Computed values

Formula, Symmetry, Theory, Result
hafnium titanium boride HfTiB4, No. 71, r2SCAN, plasma frequency 4.17 eV; Fermi-surface rms average of vF 7.62 ×10⁵ m/s; bulk resistivity × electron mean free path 22.4 ×10⁻¹⁶ Ω m²; minimum plasma energy ħω_p 4.06 eV; largest principal plasma frequency 4.27 eV; resistivity–mean free path product along the best axis 21.4 ×10⁻¹⁶ Ω m²
MnSnF4, C2, r2SCAN+U+rVV10, "mh* (17° from c*) 1.8 m_e; m*h,b 6.1 m_e; mh at 17° to [100] 21 m_e"
Eu-Ir compound Eu4Ir, No. 141, r2SCAN, imaginary part of the dielectric constant due to interband transitions at 0.5 eV 52; imaginary part of the dielectric constant due to interband transitions at 0.75 eV 42; imaginary part of the dielectric constant due to interband transitions at 1 eV 26; imaginary part of the dielectric constant due to interband transitions at 1.25 eV 20; imaginary part of the dielectric constant due to interband transitions at 1.5 eV 19; imaginary part of the dielectric constant due to interband transitions at 2 eV 11
Fe3Cr2Sb(PO4)6, No. 1, r2SCAN+U, energy above the hull (EAH) 91 meV per atom; mass density 3.59 g/cc; spin-orbit-corrected formation energy per atom -2.185 eV atom⁻¹
indium aluminum antimonide In3AlSb4, No. 215, HSE06, computed minimum vertical gap between the valence and conduction bands 0.84 eV; computed electronic band gap Eg with SOC included 0.60 eV; computed spin-orbit-corrected direct band-gap energy 0.60 eV
C16H14N2OS2, No. 5, r2SCAN+rVV10, number of electrons in occupied 2p states per C atom 2.8; DOS-weighted average of E − E_VBM over occupied C 2p states -4.88 eV; number of electrons in occupied 1s states per H atom 0.7; DOS-weighted average of E − E_VBM over occupied H 1s states -5.40 eV; number of electrons in occupied 2p states per O atom 4.6; DOS-weighted average of E − E_VBM over occupied O 2p states -3.47 eV
LaWO4F, No. 12, r2SCAN, electron effective mass for density of states calculations 1.5 m_e; conduction-band effective DOS at 300 K 4.5e+19 per cm³; energy separation to the next conduction band 0.23 eV; mh* 22 m_e; density-of-states mass md* for holes 15 m_e; hole effective density of states (Nv) at 300 K 1.4e+21 per cm³
lanthanum rhodium platinum arsenide La2RhPt3As4, No. 115, r2SCAN, DOS(EF) 0.37 per eV per atom